Compound, Symmetry, expt., Functional, Static εr
monoclinic VP2O7, P21, -, r2SCAN+U and HSE06, 10.9
Rb3Ta(O2)4, I-42m, -, r2SCAN, 8.0
tetragonal ZnGeP2, P-4m2, "ZnGeP2 (chalcopyrite, I-42d): static permittivity = 11.48", r2SCAN, 12.7
tetragonal Hf4Ba5S13, I4/mmm, -, r2SCAN and r2SCAN+rVV10, 48.6
SrZnOS, P63mc, -, r2SCAN, 10.2
CsNa2Cl3·2H2O, C2/c, -, r2SCAN, 5.9
orthorhombic TcBr3, Pmmn, -, r2SCAN+rVV10 and PBEsol+U, 6.1
tetragonal Sn2PtRuNb2, I-42d, -, r2SCAN, 33.0
C2H9FeNO7P2, P-1, -, r2SCAN+U+rVV10 and HSE06, 5.2
monoclinic V2PdO6, C2/c, -, r2SCAN, 10.3
orthorhombic TaLaCa2N4, Pmn21, -, r2SCAN, 13.0
rhombohedral Sr2NI, R-3m, -, r2SCAN and r2SCAN+rVV10, 13.6
meyerhofferite (CaB3O3(OH)5·H2O), -, -, r2SCAN and r2SCAN+rVV10, 4.9
hexagonal MgCsI3, P63/mmc, -, r2SCAN and r2SCAN+rVV10, 8.2
cubic Sm3Sb5O12, I-43m, -, r2SCAN, 18.9
CaZn2P2, P-3m1, -, r2SCAN, 17.5
monoclinic IrSiSe, P21/c, -, r2SCAN, 18.6
monoclinic GaZnBaF7, P21/c, -, r2SCAN, 9.1
orthorhombic CoBaOS, Cmcm, -, r2SCAN and HSE06, 13.9
NiMnSc2O6, P21/c, -, r2SCAN+U and HSE06, 20.2
tetragonal ordered Mg0.25Hg0.5Cd0.25Te, I-42m, -, r2SCAN and r2SCAN+rVV10, 14.7
triclinic CaFe2P4O14, P-1, -, r2SCAN+U and HSE06, 11.2
AuSiAs, C2, -, r2SCAN, 20.9
rhombohedral Mo2Ba3O9, R-3c, -, r2SCAN, 17.7